Computed values

MgTe (space group Cmc2$_1$) by LAK => directional harmonic mean hole mass ⟨1/m$_h$*⟩⁻¹ 0.519 m_0
SrPb$_2$O$_2$Cl$_2$ (space group C2/m), 2D sheet, 3 layers by DFT-HSE06 => ionization potential (IP) 6.57 eV
AgZn$_4$ (space group I4/m), (1 1 0) surface, 13.0 Å film by SCAN+rVV10 => WF 4.35 eV
IrCo (space group R3m), Ru substitutional on Co (Ru$_{\mathrm{Co}}$) (site 4 of 4), 25% Ru by DFT-PBEsol (remark: not the ground state) => average DOS within approximately ±0.4 eV of the Fermi level 1.121 states/eV per atom, spin polarization ratio near the Fermi energy -19.45 %, total spin magnetic moment of the cell 4.766 μB, max. atomic spin moment m$_s$ 1.657 μB
Sc2Rh5ZnB2 (space group P4/mbm), point defect N_B, 1 in every 8 substituted by r2SCAN+SOC => average DOS within approximately ±0.4 eV of the Fermi level 0.342 states/eV per atom
Pt$_2$CuZn (space group I4/mmm) by PET-MAD-S 1.6 (machine-learned potential) => C$_{44}$ 92.97 GPa, isotropic Poisson ratio (VRH) 0.348, isotropic aggregate V$_P$ 4.175 km/s, polycrystalline transverse sound velocity 2.013 km/s, Debye temperature from elastic constants 280.7 K
RbKAgP (space group P2$_1$/m), neutral K vacancy defect (Vac$_{\mathrm{K}}$), 32-atom cell, from the pure elements by DFT-r2SCAN => ΔE$_f$ 1.51 eV
ZrMn$_2$B$_2$ (space group I4/mmm), (1 0 0) surface, 11.8 Å film by DFT-HSE06 => WF 4.02 eV
Zr$_6$Bi$_2$As (space group P31m), Y substitutional on Zr (Y$_{\mathrm{Zr}}$) (11-fold site), 1 in 18 by DFT-PBEsol => energy of substitution -0.43 eV
ZnO (space group R3m), (11-20) surface, 8.1 Å film by HISS => calculated minimum direct band gap 3.758 eV; vs measured: bulk ZnO (P63mc): band gap = 3.35 eV (300 K)
Mn$_2$Fe$_2$Ni$_3$ (space group R3m), Re substitutional on Mn (Re$_{\mathrm{Mn}}$) (next to 6 Mn and 6 Ni), 25% Re by DFT-PBEsol (remark: doubtful) => average DOS within approximately ±0.4 eV of the Fermi level 1.374 states/eV per atom, spin polarization ratio near the Fermi energy -7.04 %, total spin magnetic moment of the cell 7.686 μB, max. atomic spin moment m$_s$ 2.336 μB
Co$_3$CuAl$_3$ (space group R3m), Hg substitutional on Al (Hg$_{\mathrm{Al}}$) (next to 6 Al and 6 Co), 16.7% Hg by optPBE-vdW (remark: doubtful: the result may have an error that comes from the set-up or the analysis) => total spin magnetic moment of the cell 6.93 μB